Calculated properties

Q: What does DFT-r2SCAN give for the (010) surface of ZrHfSi2 (P21/m) (7.5 Å film)?
A: The work function Φ is 3.5 eV.

Task: estimate the PW91 result for a (101)-oriented surface of tetragonal MnSi$_{2}$ (I4/mcm, No. 140) (5.4 Å film) (remark: doubtful).
Answer: work function Φ 4.7 eV